Simulation summary

Compound; Space group; System; Functional; Density of states within about 0.4 eV of the Fermi level [states/eV per atom]
Sr2Cu3S3O2; Imm2; -; LDA; 0.495
Ni₂Pd₂GeSi; P4mm; Vac_{Pd}⁰ center (next to 4 Ge, 4 Ni, 4 Pd and 1 Si), periodic cell with 24 atoms; mBEEF; 0.250
Al₃Cu₇Ru₂; P3m1; Vac_{Cu}⁰ center (next to 4 Al, 7 Cu and 3 Ru), periodic cell with 36 atoms; PBEsol; 0.503
WV₃Zr₂; R3̄m; Va_{V}⁰ center, periodic cell with 24 atoms; HSE06; 1.001